## Sr2Sb2Se5 (Ima2)
r²SCAN+rVV10 results
DOS effective mass md* of the conduction band: 0.33 m₀
effective density of states for electrons at T = 300 K: 4.7e+18 cm^-3
gap to the next-higher conduction band: 0.32 eV
hole effective mass mh*: 0.13 m₀
mdh*: 0.13 m₀
effective density of states in the valence band at 300 K: 1.1e+18 cm^-3

## Sr2GaRhO5 (Cmc21)
DFT-r2SCAN results
DOS effective mass md* of the conduction band: 1.6 m₀
effective density of states for electrons at T = 300 K: 5e+19 cm^-3
gap to the next-higher conduction band: 0.00 eV
hole effective mass mh*: 5.6 m₀
mdh*: 7.5 m₀
effective density of states in the valence band at 300 K: 5.2e+20 cm^-3

## Rb8CmO6 (P-1)
r²SCAN+rVV10 results
DOS effective mass md* of the conduction band: 4.9 m₀
effective density of states for electrons at T = 300 K: 2.7e+20 cm^-3
energy difference from the first conduction band to the next with the same spin: 0.77 eV
energy distance to the bottom of the conduction band of opposite spin: 0.88 eV
hole effective mass mh*: 14 m₀
mdh*: 10 m₀

## K6CaI8 (Fm-3m)
r²SCAN+rVV10 results
DOS effective mass md* of the conduction band: 0.35 m₀
effective density of states for electrons at T = 300 K: 5.1e+18 cm^-3
gap to the next-higher conduction band: 0.28 eV
hole effective mass mh*: 3.3 m₀
mdh*: 6.0 m₀
effective density of states in the valence band at 300 K: 3.7e+20 cm^-3